When B2 PdAl (#221) is calculated with r2SCAN (remark: doubtful: two programs disagree under PBEsol), the D(E) averaged from about 0.2 eV below to about 0.2 eV above E_F is 0.298 states/eV per atom, the mean magnitude of the group velocity on the Fermi surface is 10.49 10⁵ m/s, the direction-averaged Drude plasma frequency is 8.290 eV and the orientationally averaged ρλ figure of merit is 8.070 10⁻¹⁶ Ω m². When Ag2CdVTe4 (I-42m) (-1.5% uniaxial strain along [001], other dimensions held) is calculated with HISS (remark: doubtful: it relaxed to a cell whose proportions differ from the given one's by over 8%), the D(E) averaged from about 0.2 eV below to about 0.2 eV above E_F is 0.259 states/eV per atom, the spin polarization around the Fermi energy is 76.18 %, the maximum atom-resolved spin moment is 2.077 μB, the strain energy per atom is 1.398 meV atom⁻¹ and the uniaxial stress (+ tensile, − compressive) is -0.906 GPa. When CuSiAsTe (R3m) is calculated with TM, the D(E) averaged from about 0.2 eV below to about 0.2 eV above E_F is 0.298 states/eV per atom and the mean magnitude of the group velocity on the Fermi surface is 4.057 10⁵ m/s. When CuTe (#160) is calculated with optB88-vdW, the D(E) averaged from about 0.2 eV below to about 0.2 eV above E_F is 0.669 states/eV per atom. When Ag5Al (#123) (uniaxial strain ∥ [100]: +0.75%) is calculated with r2SCAN, the lowest zone-center optical phonon frequency (negative if imaginary) is 55.50 cm^-1. When RbLiMg3O4 (#8) (fixed RbLiCd3O4 cell) is calculated with PBEsol, the lowest zone-center optical phonon frequency (negative if imaginary) is 57.61 cm^-1. We ran N12 on Tl2SiCl6 (Fm-3m) and found that its effective mass of electrons is 0.62 m₀. When K2PbSnCl6 (#146) is calculated with r2SCAN, the effective mass of electrons is 0.90 m₀.